trigonal Ru₂Al₃ [#164] | RPA@r2SCAN | heat of formation -0.42 eV atom⁻¹
paramontroseite vanadium dioxide, (001)-plane biaxial strain: +2% | PBEsol+U | density of states N(E) averaged over approximately E_F ± 0.4 eV 0.125 states/eV per atom | spin polarization near E_F 99.99 % | largest atomic spin magnetic moment 1.090 μ_B
monoclinic Nb₅Hf [#12], uniaxial [100] strain of -1.5% | r2SCAN+SOC | density of states N(E) averaged over approximately E_F ± 0.2 eV 1.384 states/eV per atom
trigonal MgZn₂Te₃ [#156] | PBEsol on HSE06 bands + spin-orbit coupling | μ_n (directional avg., T = 300 K) 855.0 cm2/V·s | ab-plane electron mobility μ_e at T = 300 K 898.8 cm2/V·s | μ_n (∥ c, T = 300 K) 767.4 cm2/V·s | one-third of the trace of the hole mobility tensor at 300 K 84.96 cm2/V·s | μ_h,ab (300 K) 100.2 cm2/V·s | hole mobility along the c axis at 300 K 54.48 cm2/V·s
trigonal WSn₃S₃Se₅ [#156] | DFT-LDA | heat of formation -0.35 eV atom⁻¹
orthorhombic Sr₂Ag₂Al [#71] | r²SCAN | density of states N(E) averaged over approximately E_F ± 0.2 eV 0.508 states/eV per atom | Drude plasma energy ħω_p averaged over directions 3.791 eV | direction-averaged ρλ 20.75 10⁻¹⁶ Ω m²
Zn2GeSiSb4 [I-4] | MACE-MPA-0 (machine-learned potential) | average volume per atom 28.9 Å^3/atom
orthorhombic MgHfZnGa [#47], (010)-plane biaxial strain: +2.25% | AM05 | average volume per atom 17.6 Å^3/atom
wurtzite zinc oxide [#186], uniaxial [112̄0] strain of +1% | HISS | calculated E_g 3.46 eV [experiment: unstrained ZnO (P63mc): band gap 3.3 eV (298 K)]
trigonal dimolybdenum nitride [#162], at the lattice parameters of Nb₂N | DFT-LDA | calculated E_g 0.00 eV [experiment: unstrained Mo2N (phase not stated): band gap 0 eV (a metal, no gap)]
NiTe [R3m] | GGA-PBEsol | density of states N(E) averaged over approximately E_F ± 0.2 eV 0.567 states/eV per atom
tetragonal NaMg₂InS₄ [#121] | GGA-PBEsol | electron effective mass m* 0.27 m_e
Ti2V3S4Se6 [P3m1], on the lattice of Ti2Sn3S4Se6 | HSE | calculated E_g 0.00 eV
tetragonal CaRuPtSi₂ [#119] | HSE12 | calculated E_g 0.00 eV
cubic Au₃VSe₄ [#215], (110)-plane biaxial strain: +1.5% | WC | calculated direct band gap 0.678 eV
cubic V₆ZnAu [#200] | MACE-MPA-0 (machine-learned potential) | longitudinal wave velocity of the polycrystalline aggregate 4.548 km/s | polycrystalline shear wave velocity 1.854 km/s | Debye temperature (elastic) 259.1 K